HSE06 ΔSCF gives a Si atom (bonded to 1 H at 1.61 Å, 1 Si at 2.31 Å and 3 Ge at 2.36 to 2.62 Å; bonded to the added H; 8.0 Å into the Si0.5Ge0.5 from the other interface) at interstitial H (charge -1; 7.9 Å into the Si0.5Ge0.5 from the interface) in a stack of pseudomorphic Si0.5Ge0.5 on Si(001) (remark: atoms' shifts narrowly missed their lab check; one small model of the interface; the frozen core made Si's shifts 12% too large in test molecules) a Si 2p chemical shift relative to the same atom in the absence of the defect of -0.47 eV.
DFT-r2SCAN gives a Ga atom (bonded to 4 O; to 5 O without the defect; 2.35 Å from the defect) at an O vacancy (charge 0; the missing O was bonded to 3 Ga; nearest metals Ga at 1.5 Å, Ga at 1.5 Å, Ga at 2.4 Å, Ga at 2.9 Å and Ga at 3.3 Å) in Ga-Zn-O in the amorphous phase (Ga:Zn at. ratio 5:1) (remark: such values missed their lab check; a learned potential made the glass) a quadrupole interaction constant C_Q of the ⁷¹Ga nucleus of 26.4 MHz and a quadrupolar asymmetry parameter ηQ of 0.72.
r2SCAN + transition-state theory predicts that interstitial H in amorphous In-Al-Zn oxide (In:Al:Zn = 3:1:2) (154-atom sample no. 4) (remark: a learned potential made the glass; the activation energy is too high, to judge by measurements on In-Ga-Zn oxides) has a defect diffusivity at 100 °C in charge state +1, as log10(D in cm²/s) of -20.7, a defect diffusivity at 200 °C in charge state +1, as log10(D in cm²/s) of -16.9, a defect diffusivity at 300 °C in charge state +1, as log10(D in cm²/s) of -14.4 and a defect diffusivity at 400 °C in charge state +1, as log10(D in cm²/s) of -12.6.
DFT-HSE06 predicts that the H_i defect in tetragonal dizinc stannate [P4122, no. 91] has a nearest-neighbour distance dNN of H (neighbour: O), charge +1 of 0.98 Å.
PBEsol on r2SCAN geometries gives the Ti_Au defect in cubic gold dialuminide [Fm-3m, no. 225] (chemical potentials bounded by the elemental phases or spontaneous vacancy formation, competing compounds not considered) (remark: not checked against measurements) a heat of solution of bulk titanium at the Au-rich limit of 3.60 eV and a heat of solution of bulk titanium at the Al-rich limit of 2.24 eV.
DFT-PBEsol predicts that (Ga, P) co-doped rutile TiO2 with 1 Ga and 1 P on Ti sites in 16 formula units (stress-free P1 structure, lowest-energy arrangement identified) (remark: not checked against measurements; the rutile cell can't hold a distortion that may lower it) has an ω_min of the optical phonons at Γ (48-atom cell, nonanalytic term excluded) of 66 cm^-1 and a highest zone-centre optical phonon frequency in the 48-atom cell without LO-TO splitting of 1005 cm^-1.
r2SCAN+rVV10 predicts that a single Cu adatom on bare C54-TiSi2(001) (remark: this method missed its lab check on metal adatoms; a lower site may have been missed; probably depends on the cell's size; the thin slab distorts; the surface is metastable, as it has a lower form; one such structure, met by chance) has a ΔE_ads relative to the free atom, after incorporation into or rearrangement of the surface of -5.060 eV.
RPBE//rev-vdW-DF2 predicts that Co(0001): Zn(C2H5)(acac)* -> Zn(C2H5)* + acac* (acac: acetylacetonate) (remark: the path may not begin at the reactant's pose; no saddle, as the path falls straight to the products; the top lies below the separated reactants or products) has a top of the proposed energy profile, with the gas-phase reactant as the zero of energy of 0.67 eV.
DFT-r2SCAN predicts that antimony diffusion along the Σ5 (310)[001] symmetric tilt grain boundary in fcc rhodium (remark: this method missed its lab check) has an energy barrier for migration along [001] of the pair formed by Sb on a Rh site and a Rh vacancy of 1.29 eV, an energy barrier for migration along [1-30] of the pair formed by Sb on a Rh site and a Rh vacancy of 1.33 eV and a diffusion barrier of the Sb interstitial or interstitialcy along [1-30] of 0.61 eV.
PBEsol ΔSCF on r2SCAN geometries predicts that Bi on Ge's site next to S on Ge's site in diamond-cubic Ge [Fd-3m] (at the measured lattice, charge -1, atom: Ge with 1 S at 2.27 Å and 3 Ge at 2.42 to 2.49 Å, 2.3 Å from the defect) (remark: such values missed their lab check; one k-point can split like atoms by about 0.3 eV) has a Ge 2p BE shift vs. pristine crystal of 0.12 eV.
r2SCAN+rVV10 predicts that the band of the O-H stretch of hydrogen-bonded OH bonded to two Zn (the higher in wavenumber of 2 such; one mode per cell) at the reacting site after the step O-MoO2Cl* + H2O → O-MoO2(OH)* + HCl (earlier: MoO2Cl2 binds at O-H and loses Cl as HCl) on a-InGaZnO4 terminated by OH at an areal density of 6.9 nm⁻² (supercell cross-section 1.2 nm²) (remark: such values missed their lab check in r2SCAN+rVV10; one small patch, and a learned potential made the glass; the product may have lower forms; rough for a hydrogen-bonded group) has a fundamental frequency in the Morse oscillator model of 3534 cm^-1.
DFT-r2SCAN predicts that Ge on Ga's site next to Mn on Ga's site in wurtzite GaN [P63mc] (net spin 3 μB at charge +2 and 4 μB at charge +1) (remark: the pair isn't bound at some charges) has a mass-weighted atomic displacement between the relaxed +2 and +1 charge states of 1.36 amu^½ Å and a maximum ionic displacement between the +2 and +1 charge states of 0.14 Å.
ωB97M-V/SMD//B3LYP-D4 gives Hf–O bond cleavage in Hf(OH)3-OHf(OH)3 (HfO2 cluster model) by two HF molecules in aqueous solution (reactants plus 3 explicit H2O, preformed etchant complex conc. 1 M, incoming group attaches to the metal first) (remark: this method missed its lab check; the metal has fewer neighbors than in many solids, so may react far more easily than its film; the metal may hold too few waters; ωB97M-V's barriers on metals are below measured ones; forms with a further bridge, which can be much lower, were left out) a gas-phase electronic component of the free-energy barrier at 25 °C of 72.8 kJ/mol, an implicit solvation term in ΔG‡ (25 °C) of -9.6 kJ/mol, a zero-point component ΔE_ZPE of the Gibbs activation energy at 25 °C of -3.2 kJ/mol, a thermal enthalpy contribution to ΔG‡ at 25 °C of -1.0 kJ/mol and a −TΔS contribution to ΔG‡ at 25 °C of 1.7 kJ/mol.
r2SCAN+rVV10//rev-vdW-DF2 gives Hf(NH3)F3(a) → Hf(NH2)F3(a) + H(a) on HfN(100)-Hf/N (remark: this method puts whole depositions too far uphill) a ΔE_rxn (species adsorbed separately) of -1.74 eV.
r2SCAN+rVV10 gives one H2O molecule on free-standing monolayer hexagonal BN with a 13-atom nanopore (the three rings meeting at one B) whose 9 rim atoms each bear a single H (remark: r2SCAN+rVV10 missed its lab check on the few such cases measured) a physical adsorption energy (negative = energetically favorable) of -0.320 eV and an Ea for membrane permeation (from the physisorbed state) of 0.031 eV.
DFT-HSE06 predicts that substitutional nitrogen (N_O) near the interface in an amorphous HfO2-on-InGaZn4O7 stack, both layers amorphous (site with 1 Ga, 1 In and 2 Zn neighbors in amorphous InGaZn4O7, 1.9 Å away from interface 2) (remark: one site in one model; this method missed its lab check) has a one third of the trace of the 14N hyperfine tensor A, atom with the most spin, charge state +2 of 35.8 MHz.